Task: estimate the MGGAC result for C5H6N2O5 (space group P-1) (+2.4% biaxial strain in the (001) plane).
Answer: calculated direct gap Eg,dir 3.200 eV

Task: estimate the M06-SX result for CuAl5Se8 (space group #216) (fixed CuCr5Se8 cell).
Answer: calculated direct gap Eg,dir 2.172 eV

Task: estimate the vdW-DF result for TiPd2O6 (space group #162) (fixed ZrPd2O6 cell).
Answer: calculated direct gap Eg,dir 0.505 eV

Task: estimate the LDA result for In3Al3P4As2 (space group P3m1) (+3% biaxial strain in the (0001) plane).
Answer: calculated direct gap Eg,dir 0.688 eV

Q: What does GW (G₀W₀@r²SCAN) give for KBaP (space group F-43m) (+1.2% biaxial strain in the (110) plane)?
A: The calculated direct gap Eg,dir is 2.225 eV.

Task: estimate the r²SCAN+rVV10 result for ordered Mg0.4Cd0.6S0.6Se0.4 (space group #44) (-0.5% [001] uniaxial strain).
Answer: calculated direct gap Eg,dir 1.828 eV

Q: What does PBEsol give for Mg2TiSiN4 (space group #31)?
A: The calculated direct gap Eg,dir is 2.918 eV.

Q: What does HSE06 give for ordered Ba0.5Ca0.5HfO3 (space group #225)?
A: The calculated direct gap Eg,dir is 5.249 eV.